Crystal & Case & Method & Remark & Result \\
\hline
In-Ga-Zn oxide (amorphous, 3:1:2 metal atomic ratio) & Zn atom (neighbours O at 1.93, 1.95 and 2.04 Å; H at 1.63 Å; nearest metal Zn at 2.88 Å; 1.63 Å from the defect) at an O vacancy holding one H (charge -1; as H on metal; the missing O was bonded to 2 In, 1 Ga and 1 Zn; nearest metals Zn at 1.9 Å, Ga at 2.0 Å, In at 2.1 Å, In at 2.4 Å and Ga at 3.4 Å) & r2SCAN & not checked against measurements; a learned potential made the glass; it may ionize in a larger cell; metals trap two of the electrons, and in HSE06 such forms are almost never as stable as charge +1; without the cell's charged background, about 0.2 eV higher per unit of positive charge; with the core hole its sign may differ & Zn 1s XPS binding energy shift (initial-state approximation) referenced to the mean of all Zn sites in the defect-free film 0.84 eV; initial-state contribution to the Zn 1s binding energy shift, referenced to the same atom with no defect present 0.42 eV \\
the reaction IrI* → Ir* + I* on Si-terminated IrSi(011) (axes b < a < c) & - & harmonic transition-state theory on RPBE//rev-vdW-DF2 & - & lg(k$_{fwd}$/s⁻¹) at 200 °C 7.8; lg(k$_{fwd}$/s⁻¹) at 300 °C 8.6; lg(k$_{fwd}$/s⁻¹) at 400 °C 9.1; log10(k$_{rev}$/s⁻¹) at 300 °C, per site at unit coverages 12.2 \\